DFT results

We ran PBE on a nanosheet of Pb₂Sn₂SO₃ (remark: doubtful: the cell and its end members may not have kept one structure) and found that its E_mix (reference: PbSnO₂ and PbSnS₂ sheets of the same type) is 105.5 meV atom⁻¹.